At the r2SCAN+rVV10 level, a surface Ni atom (bonded to 6 Al and 4 Ni, and to W of the adsorbate; 0.2 Å below the adsorbate-free surface's top heavy atom) beside reacted WCl6 (split into Cl4W (on Al and Ni) and 2 × Cl (on Al and Ni)) on clean NiAl(110) slab (θ = 1.08 nm⁻²) (remark: other products may be lower) shows a min. Ni-Al bond distance of 2.40 Å, a longest Ni-Al bond distance of 2.54 Å, a d_min(Ni–Ni) of 2.74 Å, a longest Ni–Ni bond length of 2.90 Å and a d(Ni–W_ads) of 2.23 Å.